Formula & Space group & Case & Functional & Electron affinity [eV] \\
\hline
Ba2Ag2S2Se & C2/m & (001) surface, 5.9 Å film & HSE06 & 2.26 \\
CaHfO₃ (calcium hafnium oxide) & R-3, #148 & (11-20) facet, t_film = 5.5 Å & HISS & 1.67 \\